{"formula": "Sc3In2N5", "case": "(100) film, t_film ≈ 9 Å, surface ∥ parent {211}_cubic, outermost Sc → Ga", "xc": "PBEsol", "VBM depth below vacuum [eV]": 4.67}
{"formula": "SiGe", "sg": "Pmma", "case": "(100) surface, 7.9 Å film, hydrogen-capped", "expt.": "Si0.5Ge0.5 (alloy, amorphous): optical gap 1.43 eV (film, hydrogenated a-Si,Ge:H, about 50 at.% Ge, magnetron sputtered, Tauc plot)", "xc": "HSE06@PBE", "calculated Eg [eV]": 1.89}
{"formula": "Al3As2Bi(100) slab", "sg": "I-4m2", "case": "8.3 Å thick film", "xc": "PBEsol", "calculated Eg [eV]": 0.37}
{"formula": "CsRbZrF6", "sg": "P3m1", "xc": "PBEsol", "average volume per atom [Å³/atom]": 18.3}
{"formula": "RbO(100) slab", "sg": "Immm", "case": "10.4 Å thick film", "xc": "PBE", "VBM depth below vacuum [eV]": 1.98}
{"formula": "Hf2TiNbN4", "sg": "Pmn21", "case": "Na_Hf (site 2 of 2), doped with 25% sodium", "xc": "PBE", "N(E) within ~0.4 eV of EF [states/eV per atom]": 0.277}
{"formula": "ThBi2(100) slab", "sg": "P4/nmm", "case": "6.8 Å thick film", "xc": "r2SCAN", "surface formation energy [J/m2]": 0.96}
{"formula": "α-Al2O3", "sg": "R-3c", "case": "(0001) surface, 8.7 Å film", "expt.": "Al2O3 (R-3c): mean surface energy 1 J/m² (from equilibrium with liquid nickel, sessile drop)", "xc": "rigid-ion Morse (force field)", "surface formation energy [J/m2]": 2.74}
{"formula": "AgO", "sg": "P42/mmc", "case": "F_O, site fraction 1/16", "xc": "PBE", "N(E) within ~0.4 eV of EF [states/eV per atom]": 0.510}
{"formula": "GeScSbSe4", "sg": "R3m", "case": "sheet, 1 layer thick", "xc": "PBE+D3(BJ)", "mean nearest-neighbour distance [Å]": 2.673, "thickness between the outermost atoms [Å]": 9.896, "lattice parameter along the a axis [Å]": 3.868}
{"formula": "GeSiO4", "sg": "P21", "xc": "BLYP", "average volume per atom [Å³/atom]": 15.2}
{"formula": "SnGe3O4", "case": "sheet", "xc": "LDA", "remark": "doubtful: it relaxed to a cell whose proportions differ from the given one's by over 8%", "conduction band minimum below the vacuum level [eV]": 3.29}
{"formula": "HfTiSe4(010) slab", "sg": "Pc", "case": "19.4 Å thick film", "xc": "PBEsol", "VBM depth below vacuum [eV]": 5.69}
{"formula": "TiTaGe2Si2", "sg": "F222", "xc": "LDA", "N(E) within ~0.2 eV of EF [states/eV per atom]": 0.299}
{"formula": "elpasolite K2NaAlF6", "case": "Zn_Na, site fraction 1/4", "xc": "r2SCAN", "lattice parameter along the a axis [Å]": 8.130, "doped-site bond distance d_avg, averaged over the 6 nearest neighbours [Å]": 2.271, "ΔV_atom/V_atom [%]": 2.249}
{"formula": "In2Ga2AlP5(11-20) slab", "sg": "R3m", "case": "6.0 Å thick film", "xc": "PBE", "surface formation energy [J/m2]": 0.70}
{"formula": "Ti4NbN5(100) slab", "sg": "I4/m", "case": "6.8 Å thick film", "xc": "PBE", "mean nearest-neighbour distance [Å]": 2.003, "slab thickness between the outermost nuclei [Å]": 6.014, "shortest nearest-neighbor distance [Å]": 1.922}
{"formula": "Si3C2Ge", "sg": "I-4m2", "case": "N_C, site fraction 1/10", "xc": "optB88-vdW", "N(E) within ~0.4 eV of EF [states/eV per atom]": 0.206}
{"formula": "4H-Ag", "sg": "P63/mmc", "case": "(0001) surface, 16.4 Å film", "expt.": "Ag (Fm-3m): mean surface energy 1.13 J/m² (solid-vapor)", "xc": "PET-OMAD-S (machine-learned potential)", "surface formation energy [J/m2]": 0.97}
{"formula": "MgSc2S4", "sg": "Fd-3m", "xc": "PBEsol", "hole effective mass mh* harmonically averaged over directions [m0]": 0.537}
{"formula": "HfSi2", "case": "(110) film, thickness ≈ 11 Å, Zr substituted for the outermost Hf", "xc": "PBE", "mean nearest-neighbour distance [Å]": 2.528, "thickness between the outermost atoms [Å]": 9.558, "nearest-neighbour distance from a substitution site to the rest of the slab [Å]": 2.633}
{"formula": "W3Se5S", "case": "sheet", "xc": "optB88-vdW", "formation energy from the elements [eV per atom]": -0.55}
{"formula": "SnSi5N8", "sg": "Pm", "xc": "PBEsol", "CBM effective mass [m0]": 0.51}
{"formula": "PtCdPb", "sg": "F-43m", "case": "(110) surface, 11.5 Å film", "xc": "PBEsol", "mean nearest-neighbour distance [Å]": 2.778, "slab thickness between the outermost nuclei [Å]": 9.432, "shortest nearest-neighbor distance [Å]": 2.720}